| Crystal | Case | Theory | Final-state B–N bond length (new bond) [Å] |
|---|---|---|---|
| β-Si₃N₄(0001) surface with 6.0 NH₂/nm² and 6.0 NH/nm² | reaction Ta-N-H* + BCl3 → Ta-N-BCl2* + HCl (next cycle's ligand exchange; following N-H* + TaCl5 → N-TaCl4* + HCl and then N-TaCl4* + NH3 → N-TaCl3(NH2)* + HCl and then N-TaCl3(NH2)* + NH3 → N-TaCl2(NH2)2* + HCl and then N-TaCl2(NH2)2* + NH3 → N-TaCl(NH2)3* + HCl and then N-TaCl(NH2)3* + NH3 → N-Ta(NH2)4* + HCl; the grafted Ta is bonded to one NH of the surface), 1.50 nm² cell | r²SCAN+rVV10 | 1.37 |